Crystal & Space group & Case & Functional & Remark & Result \\
\hline
CuI & F-43m, cubic & in shear on (111) along [1-10], other stresses relaxed & r²SCAN & - & true shear stress (at 1.4% shear strain) 0.17 GPa; true shear stress (at 3.5% shear strain) 0.40 GPa; true shear stress (at 7% shear strain) 0.79 GPa; true shear stress (at 10.5% shear strain) 1.16 GPa; true shear stress (at 14% shear strain) 1.50 GPa; true shear stress (at 17.5% shear strain) 1.80 GPa \\
acac loss from adsorbed Zn(C2H5)(acac), giving Zn(C2H5)* + acac*, on Co(0001) & - & acac: acetylacetonate & harmonic transition-state theory on r2SCAN+rVV10//rev-vdW-DF2 & the same calculation in rev-vdW-DF2 missed its lab check on barriers; the path may not begin at the reactant's pose; no saddle, as the path falls straight to the products & log10 of the backward rate constant in s⁻¹ (300 °C, per site at unit coverages) 6.7; log10 of the reaction probability per collision from the gas (300 °C) 0.0 \\
amorphous InGaZnO_x (In/Ga/Zn molar ratio 4/1/1) & - & In atom (with a share of the trapped electrons; neighbours O at 2.15, 2.16, 2.21, 2.21 and 2.32 Å; nearest metal In at 2.96 Å; 2.12 Å from the defect) at an O vacancy (charge 0; the missing O was bonded to 4 In; nearest metals In at 1.8 Å, In at 2.1 Å, In at 2.2 Å, In at 2.8 Å and In at 3.5 Å) & LAK ΔSCF on r2SCAN geometries & not checked against measurements; a learned potential made the glass; includes a lasting rearrangement of the glass & core-level In 3d binding-energy shift (relative to its element's mean in the defect-free film) -0.27 eV \\
solid Cr(C10H15N)(CO)3 (C10H15N has SMILES CC(c1ccccc1)N(C)C) & - & molecular crystal, space group P212121, 4 formula units per primitive cell & PBE0-D4//rev-vdW-DF2 & the same calculation in rev-vdW-DF2 missed its lab check on differences between like compounds; melting and decomposition are ignored; this method overstates metal-organics' vapor pressures, on average over tenfold & log10 of the vapor pressure in Pa (25 °C) -0.7; log10 of the vapor pressure in Pa (75 °C) 1.8; log10 of the vapor pressure in Pa (125 °C) 3.7; log10 of the vapor pressure in Pa (175 °C) 5.1; sublimation temperature at a vapor pressure of 1 Torr 355 K \\
4H-SiC & P6_3mc, hexagonal & Cu at the Si position (CuSi), 4H polytype, hexagonal (h) Si site, charge -2, 1 unpaired electron, no free-carrier scattering, 1e20 defects/cm³, averaged over directions & PBEsol (partly with r2SCAN force constants) + T-matrix and Boltzmann transport & the same calculation in r2SCAN missed its lab check on dopants that give free carriers; the defect's scattering is probably a little low; leaves out scattering by the defect's spin or reorientation; rough, as its electronic state depends on the k-points; sensitive to a small gap between the defect's levels & reduction of the lattice thermal conductivity at 300 K 67 %; added thermal resistivity at 300 K 4.8 m K/kW \\
C dangling bond (three Si back bonds) near the interface of SiO2 with the polar faces of 4H-SiC & - & 0.8 Å into the 4H-SiC from interface 2, the C face, (000-1), of 4H-SiC against SiO2, total charge -1, reaction: C-H → bare C + H in a nearby bond & HSE06 & one path at one site in one model; the bonds that change differ from those named; this method missed its lab check & forward barrier 2.93 eV; reverse barrier 2.22 eV; reaction energy (final less initial state) 0.71 eV \\
N interstitial near the SiO2/Si3N4 interface & - & 1.7 Å into the amorphous SiO2 from interface 1, bonded to 3 Si at charge +1, bonded to 2 Si at charge -3 & HSE06 & one site in one model; a metastable level; includes a wider rearrangement of the stack; the defect moves or rebonds away from this site; not converged with the cell's size; its depth differs with its charge; this method missed its lab check & transition level above valence band of amorphous Si3N4 (-1/-2) 1.86 eV; transition level below conduction band of amorphous Si3N4 (-1/-2) 2.58 eV; transition level above valence band of amorphous SiO2 (-1/-2) 4.27 eV; transition level below conduction band of amorphous SiO2 (-1/-2) 3.20 eV; transition level above valence band of amorphous Si3N4 (-2/-3) 1.77 eV; transition level below conduction band of amorphous Si3N4 (-2/-3) 2.68 eV \\
amorphous InGaZnO_x (In/Ga/Zn molar ratio 2/1/3) & - & O atom (bonded to 2 Ga and 1 Zn; 3.74 Å from the defect) at an O vacancy with one H 3.7 Å away (charge +1; as H on metal; the missing O was bonded to 3 In and 2 Zn; the metals nearest to the vacant site are Zn at 2.2 Å, In at 2.2 Å, In at 2.3 Å, In at 2.5 Å and Zn at 2.5 Å) & r²SCAN & such values missed their lab check; a learned potential made the glass & quadrupole coupling C_Q of ¹⁷O 5.32 MHz; field-gradient asymmetry η 0.21 \\
hydroxylated (101) face of α-cristobalite SiO2 with 4.9 OH nm⁻² present as single silanols & - & band of the Mo-O stretch of O bonded to Mo and Si (mixed with the Si-O stretch of O bonded to Mo and Si; bend of OH bonded to Si; one mode per cell) at the reacting site before the step O-MoCl4* + BEt3 → O-MoEtCl3* + BEt2Cl (earlier: MoCl5 binds at O-H and loses Cl as HCl), 1.6 nm² cell & r2SCAN+rVV10 & - & mean length of the stretching bonds 1.791 Å; Cartesian force constant between the bond's two atoms (along the bond) 28.7 eV/Å²; share of the named motion in the band 32 % \\
pristine Cu(111) & - & surface Cu atom (bonded to H and 9 Cu, and to Al of the adsorbate; 0.1 Å above the adsorbate-free surface's top heavy atom) beside the adsorbed product of the step AlHMe2 → AlMe2* + H*, coverage 1.14 per nm² & r2SCAN on r2SCAN+rVV10 geometries & the product may have lower forms & Bader charge of Cu (ground state) -0.10 e; Bader charge of Cu (with the core hole, counting its charge) 0.41 e \\
an SnS-type monolayer of Pb2SSe (Pb and S above, Pb and Se below) & - & uniform polarization reversal at fixed lattice, s is the path length over all atoms & r2SCAN+rVV10 & not checked against measurements & energy relative to the start at s = 0.34 Å 0.9 meV per 4-atom cell; energy relative to the start at s = 0.38 Å 0.3 meV per 4-atom cell; energy relative to the start at s = 0.42 Å 0.0 meV per 4-atom cell \\
bare Si0.5Ge0.5(100) slab with surface dimers buckled in a p(2 × 2) pattern & - & O atom (bonded to C, and to Si of the surface) of intact adsorbed CO2, coverage 0.82 per nm² & r2SCAN on r2SCAN+rVV10 geometries & one random arrangement of the alloy & Bader charge of O (ground state) -1.32 e; Bader charge of O (with the core hole, counting its charge) -0.80 e; adsorbate's gain of Bader electrons with the core hole (which overstates the charge transfer) 0.46 \\
bare (10-10)-oriented AlN substrate & - & etch step *AlCl + HCl(g) → *AlCl-Cl + H (on 1 N), where Cl is shared with Al (HCl splitting its H-Cl bond; once the site has reacted with 1 HCl), 0.93 nm² cell & r2SCAN+rVV10 & the molecule first splits at other atoms; the saddle covers only a later part of the step & change in the cell's outward dipole (at the transition state, from the surface before the step) 0.02 e Å \\
cyclo[C(CHCH)CH(O)CHCHCH]_ad + O_ad → cyclo[C(CHC)CH(O)CHCHCH]_ad + OH_ad on the (100) surface of Rh & - & - & harmonic transition-state theory on optB88-vdW//rev-vdW-DF2 & the same calculation in rev-vdW-DF2 missed its lab check on barriers & log10 of the forward rate constant in s⁻¹ (200 °C, per site at unit coverages) 4.8; log10 of the forward rate constant in s⁻¹ (300 °C, per site at unit coverages) 6.1; log10 of the forward rate constant in s⁻¹ (400 °C, per site at unit coverages) 7.1; log10 of the backward rate constant in s⁻¹ (300 °C, per site at unit coverages) 6.3 \\
Be/Ti co-doped zinc-blende AlN (8.33% Be and 8.33% Ti, as fractions of cation sites) & - & stress-free, one quasi-random Al40Be4Ti4N48 cell & LDA & not checked against measurements & lattice constant a 4.330 Å \\
decomposition of Si2H6* to SiH3SiH2* + H* over silicon-terminated tetragonal WSi2(112) with preadsorbed chlorine (8.0 atoms/nm²) & - & 1.24 nm² cell & harmonic transition-state theory on rev-vdW-DF2 & this method missed its lab check on clean surfaces' barriers; the surface itself rearranges; the layer rearranges into a lower form than its reference; the layer rearranges into a higher form than its reference, and a lower one may exist; the layer has a lower arrangement that the search missed; the saddle has no imaginary mode on a rigid slab; may include a further rebuilding of the surface & log10 of the backward rate constant in s⁻¹ (300 °C, per site at unit coverages) 11.6 \\
interstitial H in amorphous In-Sn oxide (In:Sn = 5:1) & - & 155-atom sample no. 5, Fermi level at the conduction band minimum, against ½H2 & HISS & a learned potential made the glass; not checked against measurements & formation energy at the most stable site (charge +1) -1.37 eV; formation energy at the most stable site (charge -1, counting only the hydride at -1) 1.14 eV; formation energy at the most stable site (charge -1, as a hydroxyl beside two trapped electrons) 0.55 eV \\
WOCl4(g) + 2 H2O(g) = W(s) + (3/2) O2(g) + 4 HCl(g) & - & - & rev-vdW-DF2 & this method missed its lab check, putting depositions too far uphill & electronic reaction energy 8.61 eV; reaction free energy with each gas at 1 bar (200 °C) 6.65 eV; reaction free energy with each gas at 1 bar (300 °C) 6.32 eV; reaction free energy with each gas at 1 bar (400 °C) 6.00 eV \\
bilayer of GaSe-type GaInSe2 (Se-In-Ga-Se from the bottom) on ZrSe2 in AbC AbbA stacking & - & sites lettered from the bottom, anions in capitals, strained to a common lattice & LDA & not checked against measurements & valence band maximum relative to the vacuum above -5.474 eV; conduction band minimum relative to the vacuum above -5.056 eV \\
Ge-Ge scission by OH⁻(aq) (Ge model cluster: Ge(GeH3)(OH)2-GeH3) & - & 4 further explicit waters, etchant at 1 mol/L, associative path & LC-ωPBE-D3(BJ)/SMD//B3LYP-D4 & this method missed its lab check; the change with temperature is unreliable; ωB97M-V's barriers for Ge and SiGe are far above those from measured etch rates & log10 of the Eyring rate per bond in s⁻¹ (80 °C, 1 mol/L of etchant) -0.4 \\
wurtzite BeO & P6_3mc, hexagonal & Pd in an interstitial position (Pd_{i}), with the pure elements as reservoirs & rev-vdW-DF2 with HSE06 band edges & a lower state may be missing; not checked against measurements & formation energy with Fermi level in mid gap 10.86 eV; most stable charge with Fermi level in mid gap 0.00 e \\
reactant adduct in the vapor-phase protolysis step VCl4 + H2O2 → V(OOH)Cl3 + HCl & - & doublet & ωB97X-D3(BJ) & - & entropy at 298 K and 1 bar relative to the separated reactants -147.1 J/(mol K); total Hirshfeld charge on the first reactant's atoms -0.13 e; net spin population on the first reactant's atoms 0.99 \\
MoSi2 & I4/mmm, tetragonal & Bi at the Mo position (BiMo), rich limits set by the pure elements or spontaneous vacancies, ignoring other compounds & RPBE on r2SCAN geometries & not checked against measurements; may not be converged with the cell's size & solution energy (Mo-rich, Bi from bulk Bi) 7.67 eV; solution energy (Si-rich, Bi from bulk Bi) 6.29 eV \\
In-Ga-O in the amorphous phase (In:Ga at. ratio 1:2) & - & O atom (bonded to 3 In and 1 Ga; 3.85 Å from the defect) at an O vacancy (charge 0; the missing O was bonded to 2 In and 1 Ga; nearest metals Ga at 1.4 Å, In at 2.1 Å, In at 2.5 Å, Ga at 2.9 Å and Ga at 3.3 Å) & HSE06 on r2SCAN geometries & such values missed their lab check; a learned potential made the glass & quadrupole coupling C_Q of ¹⁷O 1.56 MHz \\